Computed values

1. Al5N2P3 (R3m): HSE03 C13 60.74 GPa, C33 269.1 GPa, C44 50.94 GPa, polycrystalline Poisson's ratio ν (Hill average) 0.277, hardness (Vickers, empirical estimate) 8.896 GPa, polycrystalline P-wave velocity 8.505 km/s
2. KNa2VSe4 (I-42m, tetragonal): r²SCAN+D3(BJ) (remark: doubtful) ⟨ε_∞⟩ 4.978, n_avg (long-wavelength limit, mean over directions) 2.231